Computed values

1. ordered ZnS0.5Se0.5 in P-4m2, #115: MACE-MPA-0 (machine-learned potential) Voigt–Reuss–Hill shear modulus 28.81 GPa, polycrystalline Young's modulus (Hill) 74.99 GPa, structural energy difference relative to the P3m1 form -3.40 meV/atom
2. hafnium nitride bromide, ultrathin sheet: revPBE electron affinity χ 4.2 eV
3. ordered Hf0.25Ti0.75Si in Pmmm, #47: DFT (PBEsol) unit cell dimension a 3.681 Å, unit-cell edge length b 4.234 Å, cell length c 7.619 Å, calculated density 6.075 g/cm³, mean nearest-neighbour distance 2.630 Å, d_min(Si–first shell) 2.601 Å
4. GeSi4C5 in I-4m2: DFT (LDA) hole effective mass (harmonic mean over directions) 0.471 m0
5. Hf3S4Se2 in P-3m1, #164, ε_biax = +1.5% in the (0001) plane: PBE+D3(BJ) strain energy per atom 4.647 meV/atom, average in-plane normal stress (+ tensile, − compressive) 2.263 GPa
6. NiCuAl3 in P3m1, #156, shear strain of +2.4% between the [1-100] and [0001] directions: DFT (PBEsol) calculated band gap 0.0 eV
7. magnesium iodide, ultrathin sheet, -1.6% in-plane uniaxial strain perpendicular to the shortest lattice vector: MACE-MPA-0 (machine-learned potential) minimum optical phonon frequency ω_min at the Γ point (imaginary modes negative) 58.77 1/cm
8. Na6GeS in P-6m2, at 2 GPa: DFT (PBE) density of states within about 0.2 eV of the Fermi energy 0.262 states/eV per atom
9. HfZrSnS6 in P3m1, #156, ε_biax = +2% in the (0001) plane: rev-vdW-DF2 calculated band gap 0.8 eV
10. Ga2AlAs3 in Imm2, #44, ε_biax = +1% in the (001) plane: PBEsol+D3(BJ) calculated band gap 0.9 eV
11. Pt5InAs in P4/mmm, #123: MACE-MPA-0 (machine-learned potential) V/N 17 Å³ per atom
12. PbSi6C7 in R3m, #160: MACE-MPA-0 (machine-learned potential) V/N 12 Å³ per atom
13. Cd2BeSe3 in P3m1, #156: DFT (PBEsol) K_0 56 GPa
14. Pb2Cd2SnTe5 in R3m, +1.5% biaxial strain in the (0001) plane: DFT (r2SCAN) unit cell dimension a 4.536 Å, cell length c 53.90 Å, calculated density 7.242 g/cm³, mean nearest-neighbour distance 3.158 Å, d_min(Pb–first shell) 3.245 Å, first-shell Pb bond distance (max.) 3.257 Å
15. CsPtCoF6 in Imma, #74: DFT (r2SCAN) net spin moment 0.3 μ_B/atom
16. Mg4As2S in P-6m2, #187, P-6m2-ordered, unlike-pair fraction 100%: DFT (PBEsol) unit cell dimension a 4.442 Å, cell length c 10.63 Å, calculated density 2.551 g/cm³, mean nearest-neighbour distance 2.500 Å
17. WTiO4 in Cmmm, #65, ε_biax = +3% in the (010) plane: DFT (PBEsol) first-shell O bond distance (max.) 2.030 Å, strain along the (010) plane normal -1.305 %
18. ScBr2 in Fm-3m: DFT (r2SCAN) density of states within about 0.2 eV of the Fermi energy 2.006 states/eV per atom, Fermi velocity averaged over the Fermi surface 1.152 10⁵ m/s
19. CaCu2PbSe4 in I-4, #82: MACE-MPA-0 (machine-learned potential) V/N 28 Å³ per atom
20. Pt2NCl in P4_2, #77: r²SCAN+rVV10 density of states within about 0.4 eV of the Fermi energy 0.571 states/eV per atom
21. ordered Ge0.5Si2.5N4 in I-4, #82: DFT (LDA) ε(0) 10
22. Ba2CaHf3O9 in Amm2: LAK calculated smallest valence-to-conduction band gap at the same k-point 4.625 eV
23. PdCo5 in P-6m2, #187: EAM (force field) minimum optical phonon frequency ω_min at the Γ point (imaginary modes negative) 58.80 1/cm
24. Al3B4N7 in Cm, #8: r²SCAN+rVV10 heat of formation -1.0 eV per atom